Calculated properties

Formula & Symmetry & System & Theory & Remark & Result \\
\hline
wurtzite gallium nitride & P6$_3$mc & Ca–Mn complex ($\mathrm{Ca_{Ga}}$–$\mathrm{Mn_{Ga}}$), charge 0, spin 3/2, about Cs symmetry, nucleus: Ga with 4 N at 1.94 to 2.03 Å, 3.15 Å from the atom with the most spin & PBEsol on HSE06 geometries & - & quadrupole coupling eQVzz/h of ⁶⁹Ga 19.1 MHz; net spin on the atom (in its Voronoi cell) 0.007 electrons \\
Si(001)–SiO$_2$ interface model 3 & - & O atom (bonded to 2 Si at 1.64 Å with an angle of 129°; 2.5 Å from the defect's centre; 1.8 Å into the Si from the interface) at a regular Si-Si bond with added NH (charge 0; 1.2 Å into the Si from the interface) in a stack & HSE06 ΔSCF & atoms' shifts narrowly missed their lab check; one small model of the interface; includes this model's interface dipole & core-level O 1s binding-energy shift (relative to the mean line inside the amorphous SiO2 without the defect) -1.47 eV \\
WSi$_2$ (tungsten disilicide) & I4/mmm & Ir diffusion via vacancies, Ir_Si + V_Si start, lowest-energy pair with Ir on the W site, rich limits from the elemental phases or spontaneous vacancy formation, competing phases ignored & PBEsol on r2SCAN geometries & the same calculation in r2SCAN missed its lab check; may not be converged with the cell's size; an upper bound; sensitive to the numerical settings; diffusion in real samples may be far faster & activation energy of diffusion with equilibrium vacancies (W-rich) 1.97 eV; activation energy of diffusion with equilibrium vacancies (Si-rich) 2.64 eV \\
reaction Si(SiH$_3$)F$_2$-SiH$_3$ + HF$_2$⁻ (Si-Si cleavage, aqueous, Si cluster model) & - & without additional explicit water molecules, etchant 1 mol L⁻¹, associative route & DLPNO-CCSD(T)/CBS//B3LYP-D4 plus ωB97M-V/SMD solvation & this method missed its lab check; with so few waters the separated reactants lie too high, so the etchant seems too reactive & Gibbs energy of the reactant complex relative to the separated reactants (25 °C) 24.0 kJ/mol; Gibbs energy of the intermediate relative to the separated reactants (adduct, 25 °C) -14.1 kJ/mol; Gibbs energy of the second transition state relative to the separated reactants (Si-Si breaks and H transfer, 25 °C) 48.5 kJ/mol; Gibbs energy of the product complex relative to the separated reactants (25 °C) -159.5 kJ/mol \\
Ni$_3$Si (trinickel silicide) & Pm$\bar{3}$m & Ca solute, Δμ$_i$ ≤ 0 and vacancy E$_f$ ≥ 0 as the only bounds on the rich limits, no limits from other compounds & r²SCAN & this method missed its lab check; this route is in doubt & equilibrium activation energy of diffusion by Ni vacancies, from its most stable site (Ni-rich) 3.90 eV; equilibrium activation energy of diffusion by Ni vacancies, from its most stable site (Si-rich) 1.67 eV \\
OH-functionalized Si(111) surface with one group bonded to each top-layer Si & - & band of the O-H stretch of hydrogen-bonded OH bonded to Si (2 modes per cell) at the reacting site after the step O-H* + MoO2Cl2 → O-MoO2Cl* + HCl, cell area 1.2 nm² & GGA-PBEsol & an idealized termination; the product may have lower forms & harmonic wavenumber (intensity-weighted mean) 3374 cm-1 \\
uncovered (111) face of copper & - & Al atom (bonded to C and 2 Cl, and to 3 Cu of the surface) of intact adsorbed AlMeCl2, coverage 1.14 × 10¹⁴ cm⁻² & r2SCAN+rVV10 & - & bond length Al-C 1.95 Å; bond length Al-Cl 2.23 Å; shortest bond length Al-Cu (to the surface) 2.48 Å; longest bond length Al-Cu (to the surface) 2.71 Å; height above the adsorbate-free surface's top heavy atom 2.2 Å \\
Ni(CH2CHCH)Cp adsorbed on Al-terminated Ni2Al3(10-11) & - & - & RPBE//rev-vdW-DF2 & the same calculation in rev-vdW-DF2 missed its lab check; some starts fell apart, so it may be short-lived & formation energy (against Ni(s), CH4(g) and H2(g)) 8.82 eV \\
gaseous MnO3Cl & - & name: chlorotrioxomanganese & binary-encounter-Bethe (BEB) theory on G0W0 levels//ωB97X-D3(BJ) & not checked against measurements & total electron-impact ionization cross section at 15 eV 0.718 Å²; total electron-impact ionization cross section at 20 eV 2.83 Å²; total electron-impact ionization cross section at 30 eV 6.05 Å²; total electron-impact ionization cross section at 50 eV 9.23 Å²; total electron-impact ionization cross section at 70 eV 10.3 Å²; total electron-impact ionization cross section at 100 eV 10.5 Å² \\
SiF$_4$(ads) → SiF$_3$(ads) + F(ads) on RhSi(011) (MnP structure, b < a < c), Si termination, Si precoverage 15.2 nm⁻² & - & surface cell area 1.58 nm² & r2SCAN+rVV10//rev-vdW-DF2 & not checked against measurements & reaction energy (each species adsorbed separately) -0.75 eV \\
4H-SiC(0001), with one OH on each top Si atom & - & ordered monolayer of the aminosilane C10H17NSi (O-H* + R-SiMe2(NMe2) → O-SiMe2R* + HNMe2, R = phenyl), 2.04 × 10¹⁴ molecules/cm², 1 per cell & rev-vdW-DF2 & not checked against measurements; on the hexagonally stacked one of this polytype's two terraces; the reference surface relaxed to a lower form & reaction energy per molecule (from the uncoated surface and the gas, negative if favourable) -0.48 eV; reaction energy per area (from the uncoated surface and the gas, negative if favourable) -1.0 eV/nm² \\
bare In$_{0.5}$Ga$_{0.5}$As(110) slab & - & etch step *GaF + HF(g) → *GaF-F + H (on 1 As) (HF splitting its H-F bond; once the site has reacted with 1 HF), 1.46 nm² surface cell & transition-state theory on RPBE//r2SCAN+rVV10 & not checked against measurements; a higher saddle may lie on the way; the alloy is an ordered stand-in & log10 of the rate of crossing the barrier in s⁻¹ (from the gas at 1 Torr, per free site, 250 °C) -0.9; log10 of the rate of crossing the barrier in s⁻¹ (from the gas at 1 Torr, per free site, 600 °C) 0.7; log10 of the rate constant of crossing the barrier in s⁻¹ (from the adsorbed state, 25 °C) -2.7; log10 of the rate constant of crossing the barrier in s⁻¹ (from the adsorbed state, 250 °C) 4.3; log10 of the rate constant of crossing the barrier in s⁻¹ (from the adsorbed state, 600 °C) 8.0 \\
TiN (titanium nitride) & Fm$\bar{3}$m & freestanding (100) thin film (t = 1.06 nm), 5 atomic planes, ordered array of 5.6 Cl adatoms per nm² on the upper surface & RPBE on rescaled r2SCAN geometries & - & density of states at the Fermi level (per atom of the conductor) 0.487 states/(eV atom) \\
a 6-atom Mn cluster on Ta(110) & - & unreacted with the surface & r2SCAN+rVV10 & this method missed its lab check; its magnetic state differs between methods & energy of the heaped or upright form less the flat-lying form 1.32 eV \\
Si$_4$O$_5$N$_2$/Si(001) interface & - & Si dangling bond (backed by three Si, a model of the Pb1 centre) with As in place of the Si near the interface, 1.1 Å from interface 2 on the Si side & HSE06 & one site in one model & net spin moment (charge state +2) 0.00 μB; length of the As atom's shortest bond, to O (charge state +2) 2.155 Å; intrinsic atomic orbital (IAO) charge of the As atom (charge state +2) 0.30 e \\
MoC (molybdenum monocarbide) & P$\bar{6}$m2 & Mg diffusion via vacancies, Mo-site species + V_Mo pair, chemical-potential range cut off by elemental precipitation or spontaneous vacancies, stability against other compounds not imposed & RPBE on r2SCAN geometries & the same calculation in r2SCAN missed its lab check; diffusion in real samples may be far faster & activation energy of diffusion with equilibrium vacancies (Mo-rich) 7.94 eV; activation energy of diffusion with equilibrium vacancies (C-rich) 7.57 eV \\
gas-phase reaction WCl$_4$I$_2$ + HI → WCl$_3$I$_3$ + HCl & - & - & r2SCAN-D4//ωB97X-D3(BJ) & the same calculation in ωB97M-V missed its lab check on transition metals' reaction enthalpies & reaction enthalpy at 298 K 25.8 kJ/mol \\
one additional Br atom incorporated in an amorphous TaN matrix & - & in one cell, at the highest saddle of the easiest endless path, with nearby atoms N 2.36, Ta 2.36, Ta 2.50, Ta 2.83, Ta 2.87 Å away, without zero-point energy & r²SCAN & not checked against measurements; a saddle's energy may be too low, if the glass itself settled; for H in metallic glasses such barriers are mostly above the measured ones; a learned potential made the glass & activation energy of permeation (per atom, from Br2 gas) 6.10 eV; activation energy of diffusion 6.04 eV \\
arsenic at the coincidence-lattice interface between the (001) faces of Mo and TiN & - & solute substitution for Mo at a distance of 1.6 Å from the interface plane, one solute per 0.79 nm², 8:9 surface-cell coincidence, 45° rotation, strain on TiN -0.7% and -0.7% & r²SCAN & not checked against measurements; an idealized interface, with no sites tried inside the TiN & segregation energy from a substitutional site in bulk Mo (negative if bound) -1.81 eV \\
hydroxyl-covered (0001) face of alpha-Al$_2$O$_3$ with 15.3 bridged OH groups/nm² & - & band of the O-H stretch of hydrogen-bonded OH bonded to two Al and Ru (the lower in wavenumber of 2 such; one mode per cell) at the reacting site after the step O-H* + RuCp2 → O-Ru(C5H5)* + CpH, cell area 1.4 nm² & r2SCAN+rVV10 & such values missed their lab check in r2SCAN+rVV10; the product may have lower forms & harmonic wavenumber 3511 cm-1; harmonic wavenumber with D in place of H 2556 cm-1 \\
reaction Ru(C6H6)(chd)* → Ru(cyclo[CCHCHCHCHCH])(chd)* + H* on Al-terminated RuAl(100) precovered with 22.3 Ru per nm² & - & 1.61 nm² cell, chd: 1,3-cyclohexadiene & harmonic transition-state theory on optB88-vdW//rev-vdW-DF2 & the same calculation in rev-vdW-DF2 missed its lab check on clean surfaces' barriers; the barrier may be far too high, as the path may not begin at the reactant's lowest pose; the program warned about an electronic state; the search may have missed a lower arrangement of the layer; a lower path, on which other bonds change too, may exist; the barrier may be too low, as DFT didn't follow the whole path; may be too fast, as any rise to the separated fragments isn't counted & log10 of the reaction probability per collision from the gas (300 °C) 0.0 \\
N(CH$_3$)$_2$-precovered Mo(110) (4.5 N(CH$_3$)$_2$ per nm²) with adsorbed CH$_3$OH & - & surface cell area 1.12 nm² & rev-vdW-DF2 & - & C-H bond length within the adsorbate 1.10 Å; C-O bond length within the adsorbate 1.43 Å; O-H bond length within the adsorbate 0.98 Å \\
LiF (100) & - & reaction Li* + F* + 2 PEt3(g) → Li vacancy + LiF(PEt3)2(g) at a top Li atom (originally bonded to 5 F), 1.18 nm² surface cell & RPBE//r2SCAN+rVV10 & not checked against measurements & overall reaction energy per atom removed 2.30 eV \\
amorphous In-Ga mixed oxide with a molar In-to-Ga ratio of 2:1 & - & O atom (neighbours Ga at 1.89 Å (which has 5 O), Ga at 1.98 Å (5 O), In at 2.12 Å (5 O)), defect-free, melt-quenched sample 6, broadened by 1 eV, energy scale aligned to the experimental peak of ZnO & LAK with a full core hole on r2SCAN geometries & such values missed their lab check; a learned potential made the glass & onset of the O K-edge absorption (where the cross-section reaches 0.25 Mb) 532.29 eV; centroid of the O K-edge absorption (over 528 to 548 eV) 538.63 eV; peak energy of the O K-edge absorption (1st of 3 peaks) 534.0 eV; peak energy of the O K-edge absorption (2nd of 3 peaks) 538.1 eV; peak energy of the O K-edge absorption (3rd of 3 peaks) 547.3 eV \\
gas-phase ligand exchange Ru(acac)2(CO)2 + SiH2I2 → Ru(acac)I(CO)2 + SiH2IOC(CH3)(CHC(CH3)(O)) & - & acac: acetylacetonate & ωB97M-V//ωB97X-D3(BJ) (ωB97X-V for some structures) & not checked against measurements & activation enthalpy at 298 K (from separated reactants, singlet path) 55.9 kJ/mol \\
the product complex of the gas-phase silylation Ni(tmeda)Cl2 + SiH4 → Ni(tmeda)(SiH3)Cl + HCl & - & triplet; tmeda: tetramethylethylenediamine & ωB97X-D3(BJ) & - & entropy at 298 K and 1 bar relative to the separated reactants -125.3 J/(mol K); total Hirshfeld charge on the first reactant's atoms 0.16 e; net spin population on the first reactant's atoms 1.85 \\
α-quartz silica & P3$_2$21 & F–Hf complex ($\mathrm{F_{O}}$–$\mathrm{Hf_{Si}}$), charge 0, spin 1/2, about C1 symmetry, nucleus: O with 2 Si at 1.61 to 1.62 Å, 1.61 Å from the atom with the most spin & HSE06 & this charge is never the stable one & isotropic ¹⁷O hyperfine coupling a -27.8 MHz; axial ¹⁷O hyperfine coupling b (A∥ = a + 2b) -5.11 MHz; quadrupole coupling eQVzz/h of ¹⁷O -5.52 MHz; field-gradient asymmetry η 0.20; net spin on the atom (in its Voronoi cell) 0.030 electrons; net s spin on the atom (in its PAW sphere) 0.003 electrons \\
reaction AlCl* → Al* + Cl* on Al/Rh-terminated RhAl(110) precovered with 4.9 AlCl per nm² & - & surface cell area 1.01 nm² & RPBE//rev-vdW-DF2 & this method puts whole depositions too far uphill; an adsorbed state may be short-lived & reaction energy (each species adsorbed separately) 1.50 eV \\
AlFI$_2$(ads) → AlI$_2$(ads) + F(ads) on Al-terminated NiAl(100) & - & - & rev-vdW-DF2 & this method puts whole depositions too far uphill; an adsorbate has partly split & reaction energy (each species adsorbed separately) -0.04 eV \\
gaseous Y(OMe)2 & - & name: dimethoxoyttrium & G0W0@ωB97X-D3(BJ)//ωB97X-D3(BJ) & not checked against measurements & binding energy of occupied level 1 (counted from the highest, with levels of like energy grouped) 5.7 eV; binding energy of occupied level 2 (counted from the highest, with levels of like energy grouped) 10.2 eV; binding energy of occupied level 3 (counted from the highest, with levels of like energy grouped) 10.4 eV; binding energy of occupied level 4 (counted from the highest, with levels of like energy grouped) 14.3 eV; binding energy of occupied level 5 (counted from the highest, with levels of like energy grouped) 14.9 eV; binding energy of occupied level 6 (counted from the highest, with levels of like energy grouped) 15.1 eV \\
a-In–Ga–Zn–O with cation ratio In:Ga:Zn = 2:3:1 & - & In atom (bonded to 6 O; 2.61 Å from the defect) at interstitial H (charge +1; as a hydroxyl; nearest metals Ga at 2.3 Å, In at 2.6 Å, In at 2.7 Å, In at 2.9 Å and In at 2.9 Å) & HSE06 on r2SCAN geometries & such values missed their lab check, which had only other elements; a learned potential made the glass; the sign means little, as η is near 1 & quadrupole coupling C_Q of ¹¹⁵In 137 MHz \\
Si$_2$Cl$_6$(ads) → SiCl$_2$SiCl$_3$(ads) + Cl(ads) on TaSi$_2$(10$\bar{1}$2) (Si termination, Br precoverage 6.5 nm⁻²) & - & surface cell area 1.53 nm² & rev-vdW-DF2 & the barrier may be too high, as the path starts above the reactants' lowest state; the layer rearranges into a higher form than its reference, and a lower one may exist; DFT didn't follow the whole path & Si-Cl distance in the transition state (breaking bond) 2.16 Å; magnitude of the transition state's imaginary frequency (rigid slab) 82 cm-1; net Bader charge on the adsorbate in the transition state -0.32 e; zero-point correction to the forward barrier -0.02 eV \\